Computed values

## NbAsPCl<sub>13</sub> (Cmc2<sub>1</sub>)
r2SCAN + SOC results
valence-band spin-splitting energy: 2 meV
CB spin splitting: 0.00 meV

## Ca<sub>2</sub>Pt<sub>9</sub>Ga<sub>6</sub> (P6/mmm)
r²SCAN results
density of states at the Fermi energy: 0.33 per eV per atom

## Ba<sub>2</sub>Sr<sub>2</sub>BiSbO (I4mm)
r2SCAN+rVV10 results
average net Bader charge per Ba atom: 1.31 e
average net Bader charge per Sr atom: 1.40 e
average net Bader charge per Bi atom: -1.92 e
average net Bader charge per Sb atom: -1.96 e
average net Bader charge per O atom: -1.53 e

## ZrTi<sub>2</sub>As (Cmcm)
r²SCAN results
average net Bader charge per Zr atom: 0.86 e
average net Bader charge per Ti atom: 0.59 e
average net Bader charge per As atom: -2.03 e

## Pd2Pt2Au3 (C2/m)
r²SCAN results
cell volume per atom: 16 Å3/atom

## MgPd<sub>6</sub>Cu<sub>2</sub> (P-3m1)
r²SCAN results
minimum magnesium–palladium bond distance d<sub>min</sub>: 2.56 Å
minimum palladium–copper bond distance d<sub>min</sub>: 2.57 Å

## Np2O2Cl4F (C2/m)
r2SCAN+U results
principal EFG component V<sub>zz</sub> at the F site: 7.65 ×10²¹ V/m²
η<sub>Q</sub>(F): 0.03

## Au<sub>8</sub>ZnSn<sub>2</sub> (C2/m)
r²SCAN results
minimum gold–zinc bond distance d<sub>min</sub>: 2.65 Å
minimum gold–tin bond distance d<sub>min</sub>: 2.80 Å
minimum Au–Au interatomic distance: 2.83 Å

## Sr<sub>2</sub>MnN<sub>3</sub> (Cmce)
r2SCAN shifted to the HSE06 gap results
n<sub>a</sub>(589 nm): 3.58
refractive index along the b axis at 589 nm: 2.75
index of refraction along c at a wavelength of 589 nm: 3.14

## C<sub>10</sub>H<sub>14</sub>Cl<sub>6</sub>Ga<sub>2</sub>S<sub>2</sub> (C2/c)
r2SCAN+rVV10 results
absolute value of the nuclear quadrupole coupling constant of sulfur: 28.8 MHz
highest nuclear quadrupole resonance frequency of sulfur: 15.4 MHz

## Y<sub>6</sub>SnSe<sub>5</sub> (C2/m)
r2SCAN+rVV10 results
imaginary part of the interband dielectric function at 3 eV: 6.8
imaginary part of the interband dielectric function at 5 eV: 6.3

## BiGeTe<sub>3</sub> (C2/m)
HSE results
calculated minimum direct band gap: 0.20 eV
calculated SOC-corrected band gap: 0.00 eV